orthorhombic Al2Ga2SbAs3 (Pmm2, orthorhombic) by DD-RSH-CAM -> theoretical minimum vertical band gap 1.415 eV
YAgSeS (P3m1), +1% biaxial strain in the (0001) plane by CHGNet 0.3.0 (machine-learned potential) -> average volume per atom 25.4 Å³ per atom
rhombohedral Li2TlSbBr6 (R-3, rhombohedral) by PBEsol -> m_h* (harmonic average over directions) 0.573 m_e, shear modulus (VRH average) 7.86 GPa, E_Hill 20.05 GPa, elastic tensor component C11 30.39 GPa, elastic tensor component C12 10.12 GPa
tetragonal CsBe4P3 (P4/mmm, tetragonal), +2% strain applied along the [100] axis by LAK -> average volume per atom 17.6 Å³ per atom